DFT results

Formula; System; Method; Remark; Core-level Hf 4f7/2 binding-energy shift (relative to the substrate's own line) [eV]; Initial-state part of the Hf 4f7/2 shift (relative to the substrate's own line) [eV]; Final-state (screening) part of the Hf 4f7/2 shift (relative to the substrate's own line) [eV]
amorphous HfO2 with 6.7 F atoms/nm²; "surface Hf atom (bonded to 3 O and 4 F, and to N of the adsorbate; 2.6 Å below the adsorbate-free surface's top heavy atom) beside intact adsorbed SiMe3(NHSiMe3), coverage 0.84 per nm²"; r²SCAN ΔSCF on r²SCAN+rVV10 geometries; "its lab check passed, but had no case like this; one small patch, and a learned potential made the glass; the surface is metastable, as it has a lower form; less sure for a transition metal in a compound"; 0.73; 0.66; 0.07